Compound & Symmetry & System & Functional & Remark & Work function [eV] \\
\hline
TiWNi$_2$Si$_2$(010) surface & P2$_1$/m & 9.0 Å film & DFT-HSE06 & - & 4.7 \\
Pd$_3$Te$_2$ & - & film with its surfaces parallel to the (010) planes, about 11 Å thick & DFT-HSE06 & - & 4.7 \\
YPd$_2$Au$_8$ & - & film with its surfaces parallel to the (100) planes, about 7 Å thick (on the ordered crystal's own axes), with Cu for the outermost Au & DFT-PBEsol & - & 4.7 \\
Ti$_3$GaC(100) surface & P4/mbm & 5.8 Å film & DFT-HSE06 & - & 2.6 \\
Ta$_6$Cr$_5$Mn(001) surface & Immm & 6.5 Å film & r²SCAN+rVV10 & - & 4.8 \\
Hf2SSe3 & - & As substituting for S in a sheet, 25% As & DFT-PBEsol & doubtful & 5.7 \\
Ca$_2$Ni$_2$Zn(100) surface & Immm & 4.1 Å film & DFT (LDA) & - & 3.2 \\
ZrIrAs(10$\bar{1}$0) surface & P$\bar{6}$2m & 11.4 Å film & DFT-r2SCAN & - & 3.6 \\